First-principles data

Compound	Symmetry	System	Functional	Remark	Result
NiAgCu₆	P2/m	at a pressure of 2.5 GPa	r2SCAN+rVV10	-	calculated VBM–CBM gap 0.00 eV
ordered Sn₀.₁₈₇₅Ge₀.₇₅Si₀.₀₆₂₅	R3m	+0.8% equibiaxial strain in (0001)	r²SCAN	-	V/N 25.2 Å3/atom
KAg2PCl6	R3	+3% biaxial strain in the (0001) plane	HSE06	doubtful	harmonic average of the effective mass of holes over crystal directions 2.050 m0
KBaAgHfS4	P-42c	-	r²SCAN	-	harmonic average of the effective mass of holes over crystal directions 1.557 m0; median optical transition energy 5.967 eV
RuInO4	P21/c	-	SOGGA	doubtful: it includes the strain energy of another functional's geometry	heat of formation -1.18 eV/atom
Sr4ZnCdGe4O2S12	P-4	-	MACE-MPA-0 (machine-learned potential)	-	Voigt–Reuss–Hill shear modulus 20.01 GPa; Hill-averaged Young's modulus 51.45 GPa; stiffness matrix element C11 69.62 GPa; stiffness matrix element C12 29.70 GPa; stiffness matrix element C13 21.56 GPa; stiffness matrix element C33 74.87 GPa
Sb₄N₆Se	Pnnm	-	PBEsol	doubtful: the gap is so narrow that the bands may be inverted	harmonic average of the effective mass of holes over crystal directions 1.688 m0
BaSrRhSi	R3m	-	PET-OMat-S (machine-learned potential)	without LO-TO splitting	top zone-centre optical mode 304 cm^-1